1. ZnSnAl₄O₈ (C2/m, No. 12), +1.5% biaxial strain in the (001) plane: HSE06@PBE calculated bandgap 1.38 eV